{"formula": "Yb₂BeSi₂O₇", "sg": "P4̄2₁m", "xc": "r2SCAN", "avg. Bader charge (Yb) [e]": 1.66, "avg. Bader charge (Be) [e]": 1.77, "avg. Bader charge (Si) [e]": 3.30, "avg. Bader charge (O) [e]": -1.67}
{"formula": "Sc₂PdSn intermetallic", "sg": "P2₁/m", "xc": "r2SCAN", "reflectance at 450 nm [%]": 42, "reflectance at 550 nm [%]": 49, "reflectance at 633 nm [%]": 55, "reflectance at 650 nm [%]": 56}
{"formula": "HfRu₄Al₃ intermetallic", "sg": "Pmmm", "xc": "r2SCAN", "ρλ along the worst axis [×10⁻¹⁶ Ω m²]": 13.8}
{"formula": "barium iron iridium oxide (Ba₃Fe₂IrO₉)", "sg": "P3̄m1", "xc": "r2SCAN+U", "oxygen 2p occupation number per atom": 5.1, "band center ε_2p − E_VBM of occupied O states [eV]": -2.48}
{"formula": "KPd2Se3", "sg": "R-3m", "xc": "r2SCAN+rVV10", "cell volume per atom [Å³/atom]": 24.6}
{"formula": "Sr2Zn6Ge3", "sg": "P-62m", "xc": "r2SCAN", "stiffness coefficient c11 [GPa]": 133, "stiffness coefficient c12 [GPa]": 41.9, "stiffness coefficient c13 [GPa]": 22.9, "stiffness coefficient c33 [GPa]": 130, "stiffness coefficient c44 [GPa]": 37.5}
{"formula": "ScMg₂Au₆ intermetallic", "sg": "C2/c", "xc": "r2SCAN", "ρλ along the worst axis [×10⁻¹⁶ Ω m²]": 22.8}
{"formula": "bismuth rhodium telluride (BiRhTe)", "sg": "P2₁/c", "xc": "r2SCAN", "tellurium 5s occupation number per atom": 1.8, "centre of gravity of the occupied Te 5s states with respect to the Fermi energy [eV]": -11.99, "tellurium 5p occupation number per atom": 4.1, "centre of gravity of the occupied Te 5p states with respect to the Fermi energy [eV]": -3.78}
{"formula": "HfFe₆Zn₆ intermetallic", "sg": "Immm", "xc": "r2SCAN", "μ_0M [T]": 0.87, "Fermi-level spin polarization [%]": -37}
{"formula": "cerium bromide (CeBr₃)", "sg": "Cmcm", "xc": "r2SCAN+rVV10", "hole effective mass along a [m0]": 47}
{"formula": "BaIrIn2", "sg": "Cmcm", "xc": "r2SCAN", "avg. Bader charge (Ba) [e]": 1.22, "avg. Bader charge (Ir) [e]": -1.44, "avg. Bader charge (In) [e]": 0.11}
{"formula": "YPt₃Ga₂ intermetallic", "sg": "P6/mmm", "xc": "r2SCAN", "unscreened Drude plasma energy [eV]": 5.90, "lowest unscreened intraband plasma energy over electric-field directions [eV]": 3.69, "lowest plasmon energy [eV]": 14.15, "Q_LSP (−ε′/ε″) at 633 nm": 0.04, "solar absorptivity of the opaque material [%]": 39, "T_vis of a 10 nm film [%]": 31}
{"formula": "Mg₂TcGa₃ intermetallic", "sg": "R3̄m", "xc": "r2SCAN", "wavelength of the dip in reflectivity [nm]": 510, "R_min at the reflectivity dip [%]": 44}
{"formula": "Zr₂NbIr intermetallic", "sg": "P4/mmm", "xc": "r2SCAN", "real part of the dielectric constant at a wavelength of 633 nm": -6.6, "imaginary permittivity ε″ at 633 nm": 25}
{"formula": "NbOCl₃", "sg": "P4̄2₁m", "xc": "r2SCAN+rVV10", "mean Bader basin volume V_Bader of Nb [Å3]": 10.4, "mean Bader basin volume V_Bader of O [Å3]": 14.8, "mean Bader basin volume V_Bader of Cl [Å3]": 29.6}
{"formula": "Mg₃Au₃Ga₂ intermetallic", "sg": "C2/m", "xc": "r2SCAN", "L*": 92, "CIELAB a*": -1, "b* coordinate in CIELAB colour space": 1, "CIELAB chroma C*": 1}